First-principles data

Crystal; Method; Distance to the closest Ir atom at the transition state for the easiest surface hop [Å]; hTS of the easiest hop (zero at the clean surface's outermost atom) [Å]; QTAIM (Bader) charge at the saddle point of the lowest-barrier hop [e]; Adatom local spin magnetic moment, magnitude, by Hirshfeld analysis at the saddle of the minimum-barrier hop [Bohr magnetons]
F_1 on Ir(110); DFT-PBEsol; 2.01; 1.77; -0.58; 0.00